Computed values

DFT (PBEsol) predicts that Ca2MgPt2 (Immm) has a volume of 21.5 Å³ per atom.
DFT (r2SCAN) gives a (101) film of Y3Rh2Sn (about 10 Å thick (on the ordered crystal's own axes), with Ir for the outermost Rh) a work function of 3.32 eV.
HSE12s gives the (001) surface of TiPdP (Pnma) (7.3 Å film) a computed band gap of 0.00 eV.
DFT (r2SCAN) predicts that orthorhombic Zr<sub>5</sub>In<sub>3</sub> (No. 69) has a formation energy of -0.32 eV per atom.
DFT (PBEsol) predicts that the (101) facet of tetragonal ScNi<sub>2</sub>Cu<sub>4</sub> (No. 139) (11.2 Å thick film) has a surface energy of 2.03 J/m².
HSEsol gives tetragonal LaRh<sub>4</sub>Sn<sub>6</sub> (No. 121) a computed band gap of 0.00 eV.
optB86b-vdW predicts that LaPdNiGe2 (P4/nmm) has a density of states within about 0.2 eV of the Fermi level of 0.614 states/eV per atom.
DFT (r2SCAN) predicts that KLi2AcBi2 (P-3m1) has a lattice constant a of 4.917 Å and a lattice constant c of 9.186 Å.
DFT (r2SCAN) predicts that a (001) slab of NiBiSe (≈9 Å thick, Bi → As substitution at the outermost Bi sites) has a density of states within about 0.2 eV of the Fermi level of 0.532 states/eV per atom.
DFT (PBEsol) gives the (100) facet of orthorhombic LiCaBi (No. 62) (11.5 Å thick film) (remark: doubtful: the cell's symmetry or starting geometry may have kept it from a lower structure) a surface energy of 0.90 J/m².
DFT (r2SCAN) gives hexagonal Hf<sub>4</sub>C<sub>2</sub>SbTe (No. 187) a lattice constant a of 3.478 Å and a lattice constant c of 13.33 Å.
optPBE-vdW predicts that Ru substituting for Ti in ZrTiTe4 (P2/m) (1 in 4) has a density of states within about 0.4 eV of the Fermi level of 0.441 states/eV per atom.
DFT (r2SCAN) predicts that F substituting for O (site 2 of 7) in BaCdP2O7 (P-1) (1 in 28) has a net spin moment of the cell of 1 μB and a largest spin moment on one atom of 0.127 μB.
GFN1-xTB (tight binding) gives a neutral native Ti interstitial (Ti<sub>i</sub>) in tetragonal Ti<sub>8</sub>CO<sub>4</sub> (No. 115) (periodic cell with 26 atoms) a density of states within about 0.4 eV of the Fermi level of 2.054 states/eV per atom.
DFT (r2SCAN) predicts that ScRu6P4 (P-6m2) has a density of states within about 0.4 eV of the Fermi level of 0.435 states/eV per atom.
hybrid DFT (HSE06) predicts that the (11-20) facet of rhombohedral MgZn<sub>4</sub>S<sub>4</sub>Te (No. 160) (7.9 Å thick film) has a computed smallest direct gap of 2.939 eV.